DFT results

| formula | space group | system | method | remark | result | measured |
|---|---|---|---|---|---|---|
| Al3 As3 In2 P2 | Cm, monoclinic | +1.6% uniaxial strain along [001] | GGA-PBE | - | longest distance from Al to its first shell of neighbours 2.508 Å; mean transverse strain -0.321 % | - |
| wurtzite GaAs | P63mc | - | HSE | - | theoretical band gap 0.94 eV | GaAs (sphalerite, F-43m): band gap 1.43 eV (at Γ) |
| AlIn3N4 | Cm | -1.5% biaxial strain in the (010) plane | PET-OMAD-S+D3(BJ) (machine-learned potential) | - | volume 13.6 Å³/atom | - |
| 2H-MoTe2 | P6_3/mmc, hexagonal | - | r2SCAN+rVV10 | - | lowest optical phonon at the zone centre (negative if imaginary) 23.60 cm⁻¹ | - |
| TiPt3Si4 | Pm | -2.25% biaxial strain in the (001) plane, other dimensions held | r²SCAN | - | density of states within about 0.2 eV of the Fermi level 0.496 states/eV per atom; mean in-plane stress, positive in tension -9.709 GPa | - |
| Ge3C | P3m1 | +1.6% biaxial strain in the (0001) plane | r²SCAN | - | density of states within about 0.2 eV of the Fermi level 0.115 states/eV per atom; energy relative to the unstrained cell 5.812 meV/atom; mean in-plane stress, positive in tension 3.343 GPa | - |
| B1 Ga1 P2 | R3m, rhombohedral | - | LDA | doubtful: the gap is so narrow that the bands may be inverted | mean electron mass 0.31 m_e | - |
| Cd2 Se3 Zn1 | P3m1, trigonal | - | PET-OMAD-S (machine-learned potential) | - | bulk modulus 54 GPa | - |
| Ge1 O7 Sc2 Si1 | Cm, monoclinic | at 12 GPa | GGA-PBE | - | theoretical smallest direct gap 4.927 eV | - |
| ordered Rb0.6Na0.4Br | I4/mmm, tetragonal | +3% biaxial strain in the (001) plane | GGA-PBE | - | lattice constant a 4.916 Å; lattice constant c 32.79 Å; density 2.941 g/cm³; mean distance to the nearest neighbour 3.189 Å; shortest distance from Rb to its first shell of neighbours 3.272 Å; longest distance from Rb to its first shell of neighbours 3.554 Å | - |
| C2 Nb1 Si1 | R3m, rhombohedral | - | PET-OMat-S (machine-learned potential) | - | elastic constant C44 49.33 GPa; Poisson's ratio (Hill average) 0.312; longitudinal speed of sound in a polycrystal 7.750 km/s; transverse speed of sound in a polycrystal 4.048 km/s; elastic Debye temperature 581.4 K | - |
| ordered GaP0.5As0.5 | F-43m, cubic | - | GFN1-xTB (tight binding) | - | energy relative to the P-4m2 order 3.320 meV/atom | - |
| Cl1 O1 V1 | Pmmn, orthorhombic | +2.25% biaxial strain in the (001) plane | rVV10 | - | net moment 0.67 μB/atom | - |
| NaLaFeTaO6 | F-43m | - | GGA-PBE | - | density of states within about 0.2 eV of the Fermi level 0.196 states/eV per atom; spin polarisation near the Fermi level 8.15 %; largest spin moment on one atom 3.900 μB | - |
| Al7 As3 P4 | R3m, rhombohedral | R3m order with 43% unlike pairs | GGA-PBE | - | volume 22.0 Å³/atom | - |
| C1 Nb2 | P-3m1, trigonal | - | GGA-PBE | doubtful: it includes the strain energy of another functional's geometry | energy of formation -0.54 eV/atom | C1 Nb2 (phase not stated): formation enthalpy -194.97 kJ/mol (298 K) |
| N3 V1 Zr2 | I4/mmm, tetragonal | - | WC | - | density of states within about 0.2 eV of the Fermi level 0.538 states/eV per atom; spin polarisation near the Fermi level 32.76 %; largest spin moment on one atom 1.264 μB | - |
| ordered W0.5Mo0.5Te2 | - | nanosheet | PBE0 | - | theoretical smallest direct gap 2.171 eV | - |
| cubic CsO4Cl | F-43m | +1% uniaxial strain along [110] | LDA | - | theoretical smallest direct gap 5.420 eV | - |
| C2 Co1 Mn1 O6 | R-3, rhombohedral | -0.75% biaxial strain in the (0001) plane | PET-OMat-S (machine-learned potential) | - | energy relative to the unstrained cell 0.838 meV/atom; mean in-plane stress, positive in tension -1.793 GPa | - |
| Al1 Co2 Nb1 | P4/mmm, tetragonal | - | GGA-PBE | without LO-TO splitting | top optical phonon 335 cm-1 | - |
| Mo1 N2 Zr1 | P-6m2, hexagonal | - | SevenNet-0 (machine-learned potential) | - | energy of formation -0.88 eV/atom | - |
| Co2 K2 O7 Si2 | P-31m, trigonal | - | PBE+U | - | lattice constant a 5.145 Å; lattice constant c 6.656 Å | - |
| Al1 As2 Ga3 Sb2 | P-4m2, tetragonal | - | GGA-PBEsol | - | elastic constant C33 92.10 GPa; elastic constant C44 42.58 GPa; hole mass (harmonic mean over directions) 0.061 m_e | - |